DFT results

| Formula | System | Functional | Remark | Result |
|---|---|---|---|---|
| amorphous InGaZnO4 with 6.9 OH per nm² | band of the antisymmetric Al-C stretch of CH3 bonded to Al (mixed with the skeletal bend at Al bonded to two C and two O; one mode per cell) at the reacting site after the step O-H* + AlMe3 → O-AlMe2* + CH4, 1.2 nm² cell | rev-vdW-DF2 | one small patch, and a learned potential made the glass; the product may have lower forms | ⟨d⟩ of the stretching bonds 1.978 Å |
| As substituting for Ga near the interface between Al2O3 and As-terminated GaAs(001) | 8.1 Å toward the GaAs interior from interface 2, at the lower, As-terminated (001) face of GaAs against Al2O3, 4 As neighbour shell | HISS | one site in one model; shallow levels aren't counted | stable charge state at the VBM of GaAs 2 e; q (E_F at GaAs CBM) 0.00 e |
| bare m-ZrO2(-111) surface | reaction Zr(tfac)4* + 4 H* (on O) → Zr vacancy holding 4 H + Zr(tfac)4(g) (tfac = trifluoroacetylacetonate) at a top Zr atom (originally bonded to 6 O), 1.33 nm² surface cell | HSE06-D3(BJ)//r2SCAN+rVV10 | not checked against measurements; a state may be metastable; crowded by its periodic images | energy change on desorption of the etch product 4.60 eV |
| surface reaction AlH(CH3)Cl_ads → AlHCl_ads + CH3_ads on Ni2Al3(10-11), Al termination | - | optB88-vdW//rev-vdW-DF2 | the same calculation in rev-vdW-DF2 missed its lab check | activation barrier relative to the adsorbed reactant 0.86 eV; E_TS relative to the gas-phase reactant -1.49 eV |